Computed values

r2SCAN meta-GGA gives Si8P5S2 (space group No. 12) a formation energy of -0.2 eV per atom.

RPBE predicts that a slab of platinum on rhodium on palladium (111) subjected to +2 percent strain has an energy of the most favorable exchange with the second layer of 0.20 eV and an OH scaling-relation residual of 0.18 eV.

DFT (PBEsol) gives a cubic (3C) BP layer with a thickness of 5 µm and a doping density of 2 × 10¹⁵ cm⁻³ an energy relative to the constituent binaries of 0.0 meV/atom.

DFT (PBEsol) gives Ga2AsSb at a strain of +1.7% an energy relative to the constituent binaries of 31.5 meV/atom.